## orthorhombic Nb8Ru (space group #69), (001) slab
r2SCAN+rVV10 results
surface energy: 2.66 J/m²

## ZnNi4O5 (space group C2/m)
r2SCAN+U results
magnetic moment: 0.00 μB per atom

## monoclinic La4AgTe3 (space group #13), (111) slab
r2SCAN+rVV10 results
surface energy: 0.82 J/m²

## orthorhombic Tb3Co2Ge3 (space group #63)
r2SCAN meta-GGA results
density: 8.79 g/cm³
energy above competing phases: 13 meV/atom
states at Fermi level: 0.32 per eV per atom

## Sc4GeSe3 (space group C2/m)
r2SCAN, from the optical spectrum results
plasma energy of the free electrons: 4.22 eV

## orthorhombic Zn2SnSiN4 (space group #31)
r2SCAN meta-GGA results
formation energy: -0.50 eV per atom

## monoclinic LiSmMo2O8 (space group #13)
r2SCAN meta-GGA results
remark: 4f moments left out
magnetic moment: 0.00 μB per atom

## tetragonal HfZrTi2P2 (space group #107)
r2SCAN, from the optical spectrum results
plasma energy of the free electrons: 3.71 eV

## orthorhombic La3InTe6 (space group #58)
r2SCAN meta-GGA results
shear modulus: 23 GPa
Young's modulus: 60 GPa

## cubic FeCo7 (space group #229)
r2SCAN meta-GGA results
formation energy: -0.05 eV per atom

## monoclinic Sr4SbI5 (space group #12)
phonons at Γ and the response to a field (r2SCAN+rVV10) results
static permittivity, as AMSET was given it: 7.1
polar phonon's effective energy: 17 meV

## tetragonal Lu2TeO6 (space group #136)
Boltzmann equation in r2SCAN results
share of the lattice thermal conductivity that is tunnelling between modes at 300 K by the Boltzmann equation in r2SCAN: 2.23 %
mean width of the phonons, as a share of their frequency, in r2SCAN at 300 K: 1.3 %
mean lattice thermal conductivity at 300 K by the Boltzmann equation in r2SCAN: 14.07 W/(m K)